Computed values

1. GaAs (gallium monoarsenide), Sn(Ga)–S(As) pair, charge 0, C3v symmetry, atom: the defect's S, with 3 Ga as neighbours: r2SCAN meta-GGA (remark: the structure may be metastable in r2SCAN) ωE (stiffest axis, all other atoms clamped) 288 cm^-1, Einstein wavenumber along the intermediate principal axis (all other atoms fixed) 288 cm^-1, Einstein-oscillator wavenumber ν̃_E for one atom vibrating along its axis of smallest force constant in an otherwise rigid lattice 160 cm^-1
2. ordered Hf0.5Zr0.5O2 [Pc], W(Hf), polar orthorhombic phase, Hf and Zr in alternate (001) planes, charge -2, spin 1, about C1 symmetry, nucleus: O with 2 Zr at 2.12 to 2.24 Å, 1 W at 2.18 Å and 1 Hf at 2.24 Å, 2.18 Å from the atom with the most spin: HSE06 hybrid DFT (remark: this charge is never the stable one) principal component of A(¹⁷O) with the smallest absolute value 0.47 MHz, ¹⁷O HFC principal value Aii (second largest in magnitude) -4.93 MHz, ¹⁷O principal hyperfine coupling constant (largest in magnitude) -7.90 MHz, core-polarisation term of the isotropic ¹⁷O HFCC 1.91 MHz
3. amorphous InZnO_x (In/Zn = 1/1), In atom (bonded to 6 O at 2.12 to 2.55 Å), melt-quench model no. 5, without defects: r2SCAN with semicore states (remark: such values missed their lab check, which had only other elements; a learned potential made the glass) C_Q(¹¹⁵In) -107 MHz
4. chlorinated alpha-Al2O3(0001), terminal Cl at 5.1 per nm² and bridging OH at 5.1 per nm², reaction O-H* + HfCl4 → O-HfCl3* + HCl (first ligand exchange), 1.37 nm² supercell: rev-vdW-DF2//r2SCAN+rVV10 (remark: r2SCAN+rVV10 missed its lab check on barriers) forward barrier from the adsorbed state 1.91 eV, energy of the transition state with respect to the infinitely separated reactants 1.62 eV, reverse activation barrier from an intermediate 0.30 eV
5. clean Mo(110) surface, surface Mo atom (bonded to H and 10 Mo; level with the adsorbate-free surface's top heavy atom; one of 2 alike) beside the adsorbed product of the step B2H6 → H* + B2H5* (B2H6 dissociates at its B-H bond), coverage = 0.89/nm2: RPBE ΔSCF on r2SCAN+rVV10 geometries (remark: its lab check passed, but had no case like this; the product may have lower forms) binding energy of the Mo 3d5/2 photoemission line (zero at the Fermi level, calibrated using one measured line) 227.71 eV, Mo 3d5/2 BE shift from the substrate signal -0.18 eV
6. reaction AlH(N(CH3)3)* → AlH* + N(CH3)3* on Al-terminated D023-ZrAl3(110): RPBE//rev-vdW-DF2 activation energy (Ea) relative to the adsorbed reactant state 0.53 eV
7. amorphous multicomponent oxide with In, Ga and Zn cations in a mole ratio of 2:1:3, O atom (bonded to 1 In, 1 Ga and 2 Zn; 3.27 Å from the defect) at an O vacancy holding one H (charge +1; as H on metal; the missing O was bonded to 1 In, 1 Ga and 2 Zn; nearest metals Zn at 1.8 Å, Zn at 1.9 Å, In at 2.2 Å, Ga at 2.3 Å and Zn at 3.4 Å): r2SCAN meta-GGA (remark: such values missed their lab check; a learned potential made the glass) ¹⁷O quadrupolar coupling constant C_Q 2.32 MHz, asymmetry ηQ of the quadrupole coupling tensor 0.82
8. amorphous multicomponent oxide with In, Ga and Zn cations in a mole ratio of 1:3:6, O atom (bonded to 2 Ga and 1 Zn; 3.63 Å from the defect) at an O vacancy holding one H (charge -1; as H on metal; the missing O was bonded to 4 Zn; nearest metals Zn at 1.6 Å, Zn at 1.8 Å, Zn at 1.8 Å, Zn at 2.3 Å and Zn at 3.1 Å): HSE06 on r2SCAN geometries (remark: such values missed their lab check; a learned potential made the glass; metals trap two of the electrons, and in HSE06 such forms are almost never as stable as charge +1; the sign means little, as η is near 1) ¹⁷O quadrupolar coupling constant C_Q -4.93 MHz
9. F/H-terminated GaN(10-10) (one F per surface Ga, one H per surface N), etch step *GaF + *NH + HF(g) + H2O(g) → *GaF-F + *NH-H + H2O(g) (HF splitting its H-F bond over GaF and NH, with H2O as the proton's relay), 0.99 nm² surface cell: r2SCAN+rVV10 (remark: not checked against measurements) total adsorption energy of the two co-adsorbed reactants (negative for exothermic adsorption) -1.41 eV, energy of reaction for infinitely separated reactants and products 0.71 eV, E(adsorbed products) − E(separated reactants) -0.15 eV, desorption energy of the gas-phase product 0.86 eV
10. aqueous [Ce(H2NSO3)(H2O)8]²⁺, tricapped trigonal prismatic, doublet, ligand bound by 1 sulfuryl O; ligand, in any protonation state: sulfamate: B3LYP-D4/C-PCM with no outer waters maximum harmonic vibrational wavenumber 3842 cm^-1
11. gas-phase dissociative electron attachment e⁻ + Pt(MeCp)Me2(NH2) → PtMe2(NH2) + MeCp⁻: PBE0-D3(BJ)//ωB97X-D3(BJ) (remark: not checked against measurements) reaction threshold energy from thermochemistry at 0 K 0.93 eV
12. transition state for the gas-phase protolysis reaction ZrF4 + HBr → ZrBrF3 + HF, via the spin-singlet route: ωB97X-D3(BJ) modulus of the imaginary frequency ω‡ 507 cm^-1, q_Hirshfeld (first reactant fragment) -0.06 e